First-principles data

| Crystal | Space group | Case | Method | ΔE_sub [eV] |
|---|---|---|---|---|
| Ga4P2AsSb | Amm2 | Si substituting for As, 1 in 4 | PBE | 1.09 |